trigonal Ga3B3N4P2 (space group P3m1), at p = 3 GPa by r2SCAN+rVV10 → density of electronic states g(E) within roughly 0.4 eV on either side of the Fermi level 0.235 states/eV per atom
rhombohedral Cs4GaTaCl12 (space group R-3m) by SevenNet-0 (machine-learned potential) → E_f -1.72 eV/atom
monoclinic BiAsN2F2 (space group C2/c), applied [001]–[010] shear of +3% by PBE+D3(BJ) (remark: doubtful: the k-points may have missed a band edge, or a crossing of bands) → hole effective mass m_h* harmonically averaged over directions 0.699 m₀
KI (space group Pm-3m) by GW (G0W0@PBE) → calculated electronic band gap 5.29 eV [lab value: KI (Fm-3m): band gap = 6.3 eV]
Al4PAsSb2 (space group Cm), +2% biaxial strain in the (100) plane by PBE+D3(BJ) → lowest q = 0 optical phonon frequency ν_opt (minus sign if imaginary) 60.74 cm⁻¹
ZrSi3C2Ge2 (space group R3m) by PET-OMAD-S (machine-learned potential) → volume per atom 14.9 Å³/atom
monoclinic NbMoSe4 (space group Cm) by r2SCAN+rVV10 → density of electronic states g(E) within roughly 0.2 eV on either side of the Fermi level 0.516 states/eV per atom
trigonal InGa3Al2N6 (space group P3m1) by MACE-MPA-0 (machine-learned potential) → lowest q = 0 optical phonon frequency ν_opt (minus sign if imaginary) 63.32 cm⁻¹
tetragonal K2NaScF6 (space group P4/mmm), P4/mmm ordering, 67% unlike pairs by AM05 → total energy with respect to the Fm-3m-ordered phase 56.36 meV atom⁻¹
cubic Cr3Re3C (space group Fd-3m) by GGA-PBE → unit-cell parameter a 11.08 Å
ZnAl2SnO6 (space group P-3m1) by PBE+D3 (remark: doubtful: it includes the strain energy of another functional's geometry) → E_f -2.13 eV/atom
trigonal Zn2STe (space group P3m1) by HSE → calculated direct gap E_g,dir 1.316 eV
Hf2S3Se (space group P3m1), +2.25% shear strain between [0001] and [11-20] by DFT-LDA → calculated direct gap E_g,dir 1.229 eV
tetrataenite (NiFe), (001)-plane biaxial strain: +1.2% by MEAM (force field) → elastic strain energy 3.414 meV atom⁻¹, average in-plane stress (tensile positive) 3.824 GPa
HfZr (space group P-6m2) by PET-OMat-S (machine-learned potential) → volume per atom 22.9 Å³/atom
Sb2STe2 (space group R3m), at 3 GPa by GW (G0W0@PBE) (remark: doubtful: the step to a band edge, which was taken from another method's bands, may not hold here) → calculated electronic band gap 0.25 eV